Simulation summary

With r2SCAN+rVV10, we obtain for a neutral zirconium vacancy (VZr) in ZrSnPtS6 [Cm] (36-atom supercell, elemental reference states) (remark: doubtful) a ΔEf of 8.28 eV. With DFT (PBEsol), we obtain for a neutral platinum interstitial (Pt_i) in HfPtGe [Pnma] (24-atom supercell, elemental reference states) a ΔEf of 4.52 eV.